Computed values

At2BrCs3 (P-3m1) by r2SCAN+rVV10 shifted to the HSE06 gap => onset of direct absorption at 1 per μm 4.27 eV, calculated onset above band gap 0.04 eV, onset of direct absorption at 10 per μm 5.06 eV, direct absorption at 589 nm 0.00 per μm, efficiency of an ideal solar cell 0.5 μm thick by direct absorption 0.0 %
Ca11Sb9Sn (Iba2) by r2SCAN+rVV10 => electrons per atom (filled shells, Sn 5s) 1.7, band centre from the Fermi level (filled shells, Sn 5s) -7.83 eV, electrons per atom (filled shells, Sn 5p) 2.7, electrons per atom (filled shells, Sb 5s) 1.8, band centre from the Fermi level (filled shells, Sb 5s) -9.51 eV, electrons per atom (filled shells, Sb 5p) 4.6